## Mn2SbBi(11-20) surface (P-6m2, No. 187), 6.3 Å film
WC results
remark: doubtful: it includes the strain energy of another functional's geometry
surface energy σ: 1.14 J/m^2

## alpha-calcium dihydride, calcium-site copper, 1 in 8
r2SCAN results
lattice parameter a: 5.718 Å
b-axis lattice constant: 3.541 Å
lattice constant c: 6.968 Å
average of the 9 shortest interatomic distances from the doping site: 2.237 Å
ΔV/V (per-atom volumes): -0.693 %

## Zn2HfSnO6 (R3), Ga substituting for Zn (site 1 of 2), 1 in 8
PBEsol results
ΔE_sub: 0.68 eV

## TiSSe, As substituting for S in a sheet, 1 in 12
PBEsol results
ΔE_sub: 2.10 eV

## NaLaOSe(11-20) surface (R3m, No. 160), 8.0 Å film
MACE-MPA-0 (machine-learned potential) results
surface energy σ: 0.46 J/m^2

## ZrNi4As2 (P42/mnm), (001) surface, 9.3 Å film
PBEsol results
D(E) averaged from about 0.2 eV below to about 0.2 eV above EF: 0.818 states/eV per atom

## K4HgP2(11-20) surface (R-3m, No. 166), 5.6 Å film
HSE06@PBE results
ionization potential (IP): 2.48 eV

## Sn3Se4S2 (P-1, No. 2), sheet, 2 layers
GLLB-SC results
computed band gap Eg: 1.83 eV

## CuIn5Se8 (F-43m, No. 216), neutral antisite copper on the selenium sublattice (next to 1 Cu and 3 In), 28-atom cell, from the pure elements
PBEsol results
defect formation energy: 2.89 eV

## NaTiAsCl (R3m, No. 160)
PET-MAD-S 1.6 (machine-learned potential) results
remark: without LO-TO splitting
highest-frequency Γ mode without LO–TO splitting: 255 cm⁻¹

## fluorite-type nickel disilicide
BLYP results
remark: doubtful
D(E) averaged from about 0.4 eV below to about 0.4 eV above EF: 0.252 states/eV per atom

## normal spinel dizinc stannate, neutral antisite zinc on the tin sublattice, 28-atom cell, from the pure elements
MACE-MPA-0+D3(BJ) (machine-learned potential) results
defect formation energy: 2.89 eV